DFT results

V11Ru (space group Immm) / DFT-PBEsol / bulk modulus 212 GPa
NbTi₈ (space group I4/mmm) / DFT-PBEsol / bulk modulus 122 GPa
Cd₄STe₃ (space group Pmn2₁) / DFT-PBEsol / bulk modulus 45 GPa
Rh₄MnSr₂Sb₃ (space group P-4m2) / DFT-PBEsol (remark: not the ground state) / bulk modulus 108 GPa
Al₄GaAs₂Sb₃ (space group R3m) / DFT-PBEsol / bulk modulus 59 GPa
SnPt₄Zr₄GeSi₂ (space group Pm) / DFT-PBEsol / bulk modulus 160 GPa
Pt3Cu7 (space group C2/m) / PET-OMat-S (machine-learned potential) / bulk modulus 175 GPa
Pd₃Si (space group I-4) / MACE-MPA-0 (machine-learned potential) / bulk modulus 160 GPa
Cu₃CoTi₄ (space group I4mm) / EAM (force field) / bulk modulus 112 GPa
Mo₂WReNb₈ (space group C2/m) / MACE-MPA-0 (machine-learned potential) / bulk modulus 231 GPa
SrAgIn2 (space group R-3m) / optPBE-vdW / bulk modulus 36 GPa
InNiRh₂C (space group P4/mmm) / DFT-HSE06 / bulk modulus 229 GPa
Fe3Co2 (space group I4/mmm) / EAM (force field) / bulk modulus 184 GPa
Na2Li2ZrSO3 (space group Cm) / MACE-MPA-0+D3(BJ) (machine-learned potential) / bulk modulus 56 GPa
FeCr₃ (space group R-3m) / DFT-r2SCAN / bulk modulus 234 GPa
Li₂KSbSe₄ (space group I-42m) / PET-OMAD-S (machine-learned potential) / bulk modulus 22 GPa